Calculated properties

## CuAgLa2Si2 (space group P-6m2, #187)
GGA-PBEsol results
density of states N(E) averaged over approximately EF ± 0.2 eV: 0.502 states/eV per atom
shear modulus (VRH average): 44.20 GPa
polycrystalline Young's modulus (Hill): 113.3 GPa
elastic stiffness c11: 165.6 GPa
elastic stiffness c12: 56.53 GPa
elastic stiffness c13: 64.59 GPa

## InLaZn2Si (space group I4mm, #107), in the unit cell of Mg2LaInSi
HSE results
density of states N(E) averaged over approximately EF ± 0.2 eV: 0.483 states/eV per atom

## Mo4TiNb (space group P3m1, #156)
r²SCAN results
remark: doubtful: the average over energy may be far from the value at the Fermi level itself, and can even change the other way
density of states N(E) averaged over approximately EF ± 0.2 eV: 0.766 states/eV per atom

## Nb4N2SnS (space group P-6m2, #187)
HSE results
density of states N(E) averaged over approximately EF ± 0.2 eV: 0.565 states/eV per atom

## In2CuSrGe (space group I4mm, #107)
r²SCAN results
density of states N(E) averaged over approximately EF ± 0.2 eV: 0.232 states/eV per atom

## FeSi (space group Pm-3m, #221), +2% biaxial strain parallel to (111), zero out-of-plane strain
r²SCAN results
density of states N(E) averaged over approximately EF ± 0.2 eV: 0.260 states/eV per atom
strain energy Es: 14.03 meV/atom
mean in-plane stress σ∥ (positive = tensile): 10.57 GPa

## MoTa2N3 (space group R32, #155)
TPSS results
density of states N(E) averaged over approximately EF ± 0.2 eV: 0.405 states/eV per atom

## VSe2 (space group P6_3mc, #186), in the unit cell of VS2
rVV10 results
density of states N(E) averaged over approximately EF ± 0.2 eV: 0.776 states/eV per atom

## Co2HfB2 (space group I4/mmm, #139)
WC results
density of states N(E) averaged over approximately EF ± 0.2 eV: 0.391 states/eV per atom

## Co2ZrP2 (space group P-3m1, #164)
HSE results
density of states N(E) averaged over approximately EF ± 0.2 eV: 0.462 states/eV per atom

## NiMnO2 (space group Cmmm, #65)
r²SCAN results
remark: doubtful
density of states N(E) averaged over approximately EF ± 0.2 eV: 0.397 states/eV per atom
near-EF spin polarization: 30.33 %
maximum site-projected spin moment: 4.310 μB

## Al2La2S (space group R-3m, #166)
r²SCAN results
density of states N(E) averaged over approximately EF ± 0.2 eV: 0.384 states/eV per atom
ħω_p (directional average): 2.665 eV
intraband plasma frequency ωp (E ∥ ab): 2.639 eV
ħω_p,c: 2.715 eV
directionally averaged resistivity–mean free path product: 31.09 10⁻¹⁶ Ω m²
ρ0λ within the basal plane: 31.66 10⁻¹⁶ Ω m²

## Ti2NP (space group R3m, #160)
r2SCAN+SOC results
density of states N(E) averaged over approximately EF ± 0.2 eV: 0.134 states/eV per atom

## PtCu3 (space group Cmmm)
r2SCAN+D3(BJ)-ATM+SOC results
density of states N(E) averaged over approximately EF ± 0.2 eV: 0.339 states/eV per atom
Fermi velocity averaged over the Fermi surface: 6.562 10⁵ m/s

## NiRuNbMg (space group F-43m, #216)
LAK results
density of states N(E) averaged over approximately EF ± 0.2 eV: 0.829 states/eV per atom
Fermi velocity averaged over the Fermi surface: 3.243 10⁵ m/s

## MoIr (space group P4/mmm)
r²SCAN results
density of states N(E) averaged over approximately EF ± 0.2 eV: 0.473 states/eV per atom
Fermi velocity averaged over the Fermi surface: 7.773 10⁵ m/s

## RuNi2Ga3 (space group P4/mmm)
GGA-PBEsol results
density of states N(E) averaged over approximately EF ± 0.2 eV: 0.396 states/eV per atom
shear modulus (VRH average): 77.11 GPa
polycrystalline Young's modulus (Hill): 203.8 GPa
elastic stiffness c11: 254.5 GPa
elastic stiffness c12: 163.6 GPa
elastic stiffness c13: 143.2 GPa

## CdCN2 (space group R-3m, #166)
MVS results
density of states N(E) averaged over approximately EF ± 0.2 eV: 0.126 states/eV per atom

## Co2LaGe2 (space group I4/mmm, #139)
r²SCAN results
density of states N(E) averaged over approximately EF ± 0.2 eV: 0.704 states/eV per atom

## CuCo3Ta2 (space group R-3m, #166), under +2.25% shear between [0001] and [1-100]
optB86b-vdW results
density of states N(E) averaged over approximately EF ± 0.2 eV: 1.079 states/eV per atom

## TiGe (space group Pnma), on the lattice of TiSi
r²SCAN results
density of states N(E) averaged over approximately EF ± 0.2 eV: 0.251 states/eV per atom

## Al3AuMg3Si2 (space group P-62m, #189)
rVV10 results
density of states N(E) averaged over approximately EF ± 0.2 eV: 0.297 states/eV per atom

## Heusler FeCo2In (space group Fm-3m)
PBEsol+SOC results
density of states N(E) averaged over approximately EF ± 0.2 eV: 0.403 states/eV per atom
maximum site-projected spin moment: 2.814 μB
largest orbital moment magnitude on any atom: 0.062 μB

## TiMo2TaSi4 (space group Pmm2)
DFT-LDA results
density of states N(E) averaged over approximately EF ± 0.2 eV: 0.465 states/eV per atom